Computed values

formula; symmetry; theory; g(E_F) [per eV per atom]
ScHfAl; P63/mmc; r²SCAN; 0.88
Y2NiIr4Ga3; P-4m2; r²SCAN; 0.53
La2Fe12P7; Pm; r²SCAN; 0.47
Hf2ZrB6; P6/mmm; r²SCAN; 0.083
CaMg5Au6; P2/m; r²SCAN; 0.28
Rh2Pt8Ag; C2/m; r²SCAN; 1.26
Hf4SbAsP2; P-6m2; r²SCAN; 0.21
TmAuIn; P-62m; r²SCAN; 0.31
La2RuCu; Fm-3m; r²SCAN; 0.66
CaPt2Ga2; P4/nmm; r²SCAN; 0.43
La2Au3Ga; Pmm2; r²SCAN; 0.58
Ca5Pd2Si; I4/mcm; r²SCAN; 0.51
Hf4ZnSnN2; P-6m2; r²SCAN; 0.28
V2RhPd3; Pmm2; r²SCAN; 0.75
Cu3Au12In; P4/mmm; r²SCAN; 0.31
Pt6TlSn; P4/mmm; r²SCAN; 0.53
Ti4MnPd; P4/mmm; r²SCAN; 1.07
Zr2FeCo3; P63/mmc; r²SCAN; 0.75
Li4MgRh3O8; R-3m; r²SCAN; 0.070
SrFe2Rh3; P6/mmm; r²SCAN; 0.61
Hf2Ti4Al3C3; C2/c; r²SCAN; 0.35
Nb8Co2RhSb4; I-42m; r²SCAN; 0.71
Sr3Rh3Ga8; Immm; r²SCAN; 0.52
K2TlCu2Cl6; C2/m; r²SCAN+U+rVV10; 0.50